elemental silicon (Fd-3m), ordered Ti-for-Si substitution (1 per 16 Si sites), neutral Si15Ti cell of symmetry F-43m, in shear on (111) along [11-2], other stresses relaxed by DFT-r2SCAN -> strain energy at 1.4% shear strain 0.5 meV per atom, strain energy at 3.5% shear strain 3.3 meV per atom, strain energy at 7% shear strain 13.0 meV per atom, strain energy at 10.5% shear strain 28.7 meV per atom, strain energy at 14% shear strain 49.7 meV per atom, strain energy at 17.5% shear strain 75.1 meV per atom
iridium (Fm-3m), in tension along [211], other stresses relaxed by DFT-r2SCAN -> E_strain at tensile strain ε = 1% 2.7 meV per atom, E_strain at tensile strain ε = 2.5% 15.9 meV per atom, E_strain at tensile strain ε = 5% 58.9 meV per atom
copper (Fm-3m), in tension along [100], other stresses relaxed by DFT-r2SCAN -> E_strain at tensile strain ε = 1% 0.3 meV per atom, E_strain at tensile strain ε = 2.5% 1.9 meV per atom, E_strain at tensile strain ε = 5% 8.2 meV per atom, E_strain at tensile strain ε = 7.5% 18.9 meV per atom
gallium mononitride (P63mc), wurtzite structure, in shear on (11-20) along [0001], other stresses relaxed by DFT-r2SCAN -> strain energy at 1.4% shear strain 0.7 meV per atom, strain energy at 3.5% shear strain 4.2 meV per atom, strain energy at 7% shear strain 16.9 meV per atom, strain energy at 10.5% shear strain 37.9 meV per atom, strain energy at 14% shear strain 67.2 meV per atom, strain energy at 17.5% shear strain 104.7 meV per atom
aluminum(III) oxide (R-3c), corundum-type structure, in tension along [0001], other stresses relaxed by DFT-r2SCAN -> E_strain at tensile strain ε = 1% 1.2 meV per atom, E_strain at tensile strain ε = 2.5% 7.6 meV per atom, E_strain at tensile strain ε = 5% 29.9 meV per atom, E_strain at tensile strain ε = 7.5% 66.1 meV per atom, E_strain at tensile strain ε = 10% 115.5 meV per atom, E_strain at tensile strain ε = 12.5% 176.9 meV per atom
molybdenum (Im-3m), in shear on (112) along [11-1], other stresses relaxed by DFT-r2SCAN (remark: past the first instability in r2SCAN) -> strain energy at 28% shear strain 360.8 meV per atom, strain energy at 31.5% shear strain 433.1 meV per atom, strain energy at 35% shear strain 508.6 meV per atom, strain energy at 38.5% shear strain 585.8 meV per atom, strain energy at 42% shear strain 661.5 meV per atom
carbon (Fd-3m), in tension along [210], other stresses relaxed by DFT-r2SCAN -> E_strain at tensile strain ε = 15% 348.2 meV per atom, E_strain at tensile strain ε = 17.5% 450.4 meV per atom
AlN (P63mc), wurtzite structure, in uniaxial strain normal to (10-10), lateral lattice held by DFT-r2SCAN -> E_strain at tensile strain ε = 18% 338.7 meV per atom, E_strain at tensile strain ε = 19.5% 384.3 meV per atom, E_strain at tensile strain ε = 21% 428.5 meV per atom
wolfram (Im-3m), in tension along [110], other stresses relaxed by DFT-r2SCAN -> E_strain at tensile strain ε = 1% 2.0 meV per atom, E_strain at tensile strain ε = 2.5% 12.4 meV per atom, E_strain at tensile strain ε = 5% 48.0 meV per atom, E_strain at tensile strain ε = 7.5% 103.9 meV per atom, E_strain at tensile strain ε = 10% 176.2 meV per atom, E_strain at tensile strain ε = 12.5% 260.5 meV per atom
gallium monoarsenide (F-43m), ordered Sc-for-Ga substitution (1 per 8 Ga sites), neutral Ga7ScAs8 cell of symmetry F-43m, in tension along [111], other stresses relaxed by DFT-r2SCAN -> E_strain at tensile strain ε = 14.1% 130.1 meV per atom, E_strain at tensile strain ε = 15% 143.8 meV per atom, E_strain at tensile strain ε = 15.6% 152.9 meV per atom, E_strain at tensile strain ε = 16.2% 162.0 meV per atom, E_strain at tensile strain ε = 17.5% 178.8 meV per atom
gold (Fm-3m), in shear on (111) along [11-2], other stresses relaxed by DFT-r2SCAN -> strain energy at 1.4% shear strain 0.1 meV per atom, strain energy at 3.5% shear strain 0.7 meV per atom, strain energy at 7% shear strain 2.5 meV per atom, strain energy at 8.8% shear strain 3.5 meV per atom, strain energy at 10.5% shear strain 4.6 meV per atom, strain energy at 14% shear strain 6.5 meV per atom
TaN (P-6m2), WC-type structure, in tension along [10-11], other stresses relaxed by DFT-r2SCAN -> E_strain at tensile strain ε = 12.5% 212.1 meV per atom, E_strain at tensile strain ε = 13.8% 242.5 meV per atom, E_strain at tensile strain ε = 15% 272.0 meV per atom
ruthenium monosilicide (Pm-3m), in tension along [111], other stresses relaxed by DFT-r2SCAN -> E_strain at tensile strain ε = 1% 0.8 meV per atom, E_strain at tensile strain ε = 2.5% 4.9 meV per atom, E_strain at tensile strain ε = 5% 19.3 meV per atom, E_strain at tensile strain ε = 7.5% 41.6 meV per atom
columbium (Im-3m), in shear on (001) along [100], other stresses relaxed by DFT-r2SCAN -> strain energy at 1.4% shear strain 0.1 meV per atom, strain energy at 3.5% shear strain 0.7 meV per atom
elemental tantalum (Im-3m), in uniaxial strain normal to (100), lateral lattice held by DFT-r2SCAN -> E_strain at tensile strain ε = 18% 346.2 meV per atom
Ge (Fd-3m), ordered alloy with Pb on 1 of 16 Ge sites, neutral Ge15Pb cell of symmetry F-43m, in tension along [111], other stresses relaxed by DFT-r2SCAN -> E_strain at tensile strain ε = 1% 1.0 meV per atom, E_strain at tensile strain ε = 2.5% 6.1 meV per atom, E_strain at tensile strain ε = 5% 23.0 meV per atom, E_strain at tensile strain ε = 7.5% 49.3 meV per atom, E_strain at tensile strain ε = 10% 83.7 meV per atom, E_strain at tensile strain ε = 12.5% 123.9 meV per atom